| compound | symmetry | case | functional | volume [Å³/atom] |
|---|---|---|---|---|
| rhombohedral MoRh | R-3m | (0001) plane strained biaxially by -1% | PET-OMAD-S (machine-learned potential) | 14.1 |